Computed values

[DFT-r2SCAN] tetragonal Sr2Zn3SnGe4 (space group P-4m2), neutral Ge on the Zn site (5-fold site), 30-atom cell, chemical potentials of the pure elements (remark: doubtful): ΔE_f = 1.0 eV
[SCAN] monoclinic In2GaPAs2 (space group Pm), neutral P on the As site (site 1 of 4), 24-atom cell, chemical potentials of the pure elements (remark: doubtful: it includes the strain energy of another functional's geometry): ΔE_f = -0.1 eV
[PBEsol+D3] Bi2Sb2STe5 (space group Cm), neutral Sb-on-Te antisite (site 5 of 5), 30-atom cell, from the pure elements (remark: doubtful: it includes the strain energy of another functional's geometry): ΔE_f = 0.6 eV
[DFT-HSE06] tetragonal Nb2Sn (space group I4/mmm), neutral Nb vacancy, 27-atom host supercell, Nb-rich regime (remark: doubtful: it includes the strain energy of another functional's geometry): ΔE_f = 2.5 eV
[DFT-r2SCAN] tetragonal Ti2CrCN2 (space group I4mm), neutral N vacancy (next to 1 Cr and 5 Ti), 30-atom cell, chemical potentials of the pure elements (remark: not the ground state): ΔE_f = 2.9 eV
[BLYP] trigonal BaIr2O6 (space group P-31m), neutral O vacancy, 27-atom cell, chemical potentials of the pure elements (remark: doubtful: it includes the strain energy of another functional's geometry): ΔE_f = 2.3 eV
[DFT-PBEsol] LuF3 (space group Pm-3m), neutral Lu vacancy, 32-atom cell, Lu-rich: ΔE_f = 19.4 eV
[DFT-HSE06] orthorhombic IrIn5 (space group Pmma), neutral In vacancy (site 3 of 4), 24-atom host supercell, In-rich regime (remark: doubtful: it includes the strain energy of another functional's geometry): ΔE_f = 0.9 eV
[SevenNet-l3i5 (machine-learned potential)] trigonal HfTa3V8 (space group P3m1), neutral Ta vacancy (next to 1 Hf, 3 Ta and 12 V), 36-atom cell, chemical potentials of the pure elements: ΔE_f = 4.0 eV
[vdW-DF3-opt1] rhombohedral Cd6HgS5Se2 (space group R3m), neutral Se vacancy (next to 1 Cd and 3 Hg), 42-atom cell, chemical potentials of the pure elements (remark: doubtful: it includes the strain energy of another functional's geometry): ΔE_f = 1.5 eV
[r2SCAN+SOC] Zr5Sn3Si (space group P63/mcm), neutral Sn-on-Si antisite, 36-atom cell, from the pure elements (remark: doubtful: it includes the strain energy of another functional's geometry): ΔE_f = 1.3 eV
[DFT-PBEsol] monoclinic Co3Ag2Cu3 (space group Cm), neutral Co vacancy (next to 5 Ag, 2 Co and 5 Cu), 24-atom cell, chemical potentials of the pure elements: ΔE_f = 0.1 eV
[DFT-r2SCAN] TaRh6Pt5 (space group Cmmm), neutral Pt vacancy (site 2 of 3), 36-atom cell, from the pure elements: ΔE_f = 2.2 eV
[DFT-HSE06] hexagonal Hf3Zr3GaBi2 (space group P-62m), neutral Zr vacancy, 27-atom cell, chemical potentials of the pure elements (remark: doubtful: it includes the strain energy of another functional's geometry): ΔE_f = 2.8 eV
[DFT-PBEsol] orthorhombic Mn3FePt2Ni6 (space group Pmm2), neutral Ni vacancy (site 3 of 3), 24-atom cell, chemical potentials of the pure elements: ΔE_f = 2.0 eV
[DFT-r2SCAN] monoclinic In6P2AsSb3 (space group Pm), neutral Sb on the In site (site 6 of 6), 24-atom cell, chemical potentials of the pure elements: ΔE_f = 1.7 eV
[DFT-r2SCAN] tetragonal BaMgPt2Zn (space group I-4m2), neutral Mg vacancy, 25-atom cell, chemical potentials of the pure elements: ΔE_f = 1.8 eV
[DFT-HSE06] SrMgIrO6 (space group P312), neutral Sr interstitial, 27-atom cell, from the pure elements (remark: doubtful: it includes the strain energy of another functional's geometry): ΔE_f = -5.9 eV
[rVV10] monoclinic TiMo3STe7 (space group Pm), neutral Te vacancy (site 7 of 7), 24-atom cell, chemical potentials of the pure elements: ΔE_f = 2.7 eV
[vdW-DF3-opt2] triclinic Ca3Pd2Sn3 (space group P-1), neutral Sn vacancy (3-fold site), 32-atom cell, chemical potentials of the pure elements (remark: doubtful: it includes the strain energy of another functional's geometry): ΔE_f = 2.3 eV
[DFT-HSE06] trigonal CsAgZrF6 (space group P312), neutral H at an interstitial site, 27-atom cell, chemical potentials of the pure elements: ΔE_f = 1.8 eV
[PET-OMat-S (machine-learned potential)] RhPd14Ag (space group Amm2), neutral Ag-on-Pd antisite (site 3 of 7), 48-atom cell, from the pure elements: ΔE_f = 0.0 eV
[SOGGA11] Sr2Rh4AgSn3 (space group P-4m2), neutral Sn-on-Rh antisite (site 1 of 3), 30-atom cell, from the pure elements (remark: doubtful: it includes the strain energy of another functional's geometry): ΔE_f = 1.6 eV
[DFT-r2SCAN] orthorhombic ordered In0.5Ga0.5P0.5Sb0.5 (space group Pmm2), neutral Sb on the Ga site (next to 2 P and 2 Sb), 32-atom cell, chemical potentials of the pure elements: ΔE_f = 1.6 eV
[r2SCAN+SOC] triclinic AgCu3In (space group P-1), neutral In on the Cu site (site 4 of 4), 30-atom cell, chemical potentials of the pure elements (remark: doubtful: it includes the strain energy of another functional's geometry): ΔE_f = 0.3 eV
[DFT-r2SCAN] tetragonal BaMg4GeSi2 (space group P4/mmm), neutral Ba vacancy, 32-atom cell, chemical potentials of the pure elements: ΔE_f = 3.2 eV
[DFT-r2SCAN] monoclinic ordered Si0.5Sn0.5 (space group C2), neutral Sn vacancy (site 3 of 3), 30-atom host supercell, Sn-rich regime: ΔE_f = 2.3 eV
[SOGGA] tetragonal SrAuP (space group I-4m2), neutral P on the Au site, 30-atom cell, chemical potentials of the pure elements (remark: doubtful: it includes the strain energy of another functional's geometry): ΔE_f = 0.6 eV
[DFT (LDA)] orthorhombic Cd4Zn3Te7 (space group Imm2), neutral Cu at an interstitial site, 28-atom cell, chemical potentials of the pure elements (remark: doubtful: it includes the strain energy of another functional's geometry): ΔE_f = 2.0 eV
[DFT-r2SCAN] monoclinic ordered IrPt3Ge0.5Si3.5 (space group Pm), neutral Pt vacancy (site 3 of 6), 32-atom cell, chemical potentials of the pure elements: ΔE_f = 1.7 eV
[PET-OMat-S (machine-learned potential)] Ca3Ag2Al9 (space group C2/m), neutral Ca interstitial, 28-atom cell, from the pure elements: ΔE_f = 1.6 eV
[DFT-PBEsol] orthorhombic MnFeGa12 (space group Amm2), neutral Ga vacancy (next to 1 Fe, 9 Ga and 1 Mn), 28-atom cell, chemical potentials of the pure elements (remark: doubtful: a label or description may not fit the structure that was computed): ΔE_f = -0.1 eV